Calculated properties

CdTe (space group F-43m) doped with 2.3×10²⁰ cm⁻³ I occupying 1.56% of the Te sublattice, periodic array of neutral dopants, at the undoped r2SCAN+rVV10 lattice, no spin-orbit coupling; LAK on r2SCAN geometries (remark: not checked against measurements); Fermi level relative to the conduction band minimum in the rigid-band model of the undoped host with the same number of electrons 0.747 eV; rigid-band density of states at the Fermi level of the undoped host at the same electron concentration 7.1e+20 per eV per cm³
MgZnO$_{2}$ in space group Pmc2₁ with 3.12% Hf substitution on the Mg sublattice, 6.6×10²⁰ cm⁻³, ordered alloy, periodic array of neutral dopants, at the undoped r2SCAN lattice, no spin-orbit coupling; r²SCAN (remark: not checked against measurements); E$_{F}$ relative to the CB edge (undoped host, equal number of excess electrons, jellium countercharge) 1.101 eV
α-Ga2O3 (R-3c) with Ce on 3.12% of the Ga sites (1.3×10²¹ cm⁻³), periodic array of neutral dopants, at the undoped r2SCAN lattice, no spin-orbit coupling; r²SCAN (remark: not checked against measurements; dopant states pin the Fermi level, so the carrier count is an estimate); Fermi energy E$_{F}$ above the conduction-band minimum (CBM) 0.533 eV
Zn$_{2}$SnO$_{4}$ (P$_{4122}$) doped with 3.1×10^21 cm^-3 Ga on Zn sites (12.5% substitution), periodic array of neutral dopants, site beside 6 O, at the undoped r2SCAN lattice, site symmetry 2, no spin-orbit coupling; LAK on r2SCAN geometries (remark: not checked against measurements; another form is close in energy, and other methods may prefer it); Fermi level relative to the conduction band minimum in the rigid-band model of the undoped host with the same number of electrons 1.902 eV; rigid-band density of states at the Fermi level of the undoped host at the same electron concentration 3.5e+21 per eV per cm³
3C-SiC (space group F-43m) doped with 1.5×10²¹ cm⁻³ O occupying 3.12% of the C sites, periodic array of neutral dopants, at the undoped r2SCAN lattice, site symmetry 3m, no spin-orbit coupling; r²SCAN (remark: not checked against measurements; another form is close in energy, and other methods may prefer it); Fermi level relative to the conduction band minimum in the rigid-band model of the undoped host with the same number of electrons 0.960 eV; rigid-band density of states at the Fermi level of the undoped host at the same electron concentration 5.6e+21 per eV per cm³